Simulation summary

HSE06 on r2SCAN geometries gives an In atom (bonded to 6 O; 2.97 Å from the defect) at interstitial H (charge -1; as H on metal; nearest metals In at 1.9 Å, In at 2.0 Å, Zn at 2.5 Å, Zn at 2.8 Å and In at 3.0 Å) in amorphous oxide of In and Zn in the atomic ratio 2:1 (remark: such values missed their lab check, which had only other elements; a learned potential made the glass; usually not the lowest form at this charge) a C_Q (e²qQ/h) of ¹¹⁵In of 214 MHz. LAK on r2SCAN geometries gives an In atom (bonded to 6 O; 2.90 Å from the defect) at interstitial H (charge -1; as a hydroxyl; nearest metals In at 2.6 Å, In at 2.6 Å, In at 2.8 Å, In at 2.9 Å and In at 3.3 Å) in amorphous oxide of In and Ga in the atomic ratio 2:1 (remark: such values missed their lab check, which had only other elements; a learned potential made the glass; metals trap two of the electrons, and in HSE06 such forms are almost never as stable as charge +1) a C_Q (e²qQ/h) of ¹¹⁵In of -221 MHz. HSE06 on r2SCAN geometries gives an In atom (bonded to 5 O at 2.04 to 2.23 Å) in amorphous In2O3 (a-In2O3) (quenched sample no. 5, free of defects) (remark: such values missed their lab check, which had only other elements; a learned potential made the glass) a C_Q (e²qQ/h) of ¹¹⁵In of 245 MHz. r²SCAN predicts that an In atom (bonded to 5 O; to 6 O without the defect; 2.81 Å from the defect) at interstitial H (charge -1; as H on metal; nearest metals In at 1.9 Å, In at 1.9 Å, In at 2.8 Å, Ga at 3.0 Å and Ga at 3.1 Å) in In-Ga-Zn oxide (amorphous, 2:3:1 metal atomic ratio) (remark: such values missed their lab check, which had only other elements; a learned potential made the glass; usually not the lowest form at this charge; includes a lasting rearrangement of the glass) has a C_Q (e²qQ/h) of ¹¹⁵In of 221 MHz and an electric field gradient asymmetry parameter of 0.29. HSE06 on r2SCAN geometries gives an In atom (bonded to 6 O; 2.74 Å from the defect) at an O vacancy holding two H (charge +2; as one H on metal and a hydroxyl; the missing O was bonded to 3 In and 1 Ga; nearest metals In at 2.1 Å, In at 2.2 Å, Ga at 2.4 Å, In at 2.4 Å and Ga at 3.7 Å) in amorphous In-Ga-Zn oxide (In:Ga:Zn = 3:2:1) (remark: such values missed their lab check, which had only other elements; a learned potential made the glass) a C_Q (e²qQ/h) of ¹¹⁵In of 180 MHz.